DFT results

[LAK on r2SCAN geometries] α-Ga2O3 (R-3c) with Ce at 3.12% of the Ga positions and a dopant density of 1.3 × 10²¹ /cm³, without spin-orbit coupling, periodic arrangement of neutral dopant atoms, undoped bulk r2SCAN cell dimensions (remark: not checked against measurements; dopant states pin the Fermi level, so the carrier count is an estimate; the valence band edge is ill-defined): mean energy of the third-lowest majority-spin Ce f level in the conduction band (above the valence band edge) = 6.39 eV, bottom of the third-lowest majority-spin Ce f level in the conduction band (above the valence band edge) = 6.36 eV, top of the third-lowest majority-spin Ce f level in the conduction band (above the valence band edge) = 6.42 eV, filling of the third-lowest majority-spin Ce f level in the conduction band = 0.0 %, share on Ce of the third-lowest majority-spin Ce f level in the conduction band = 95 %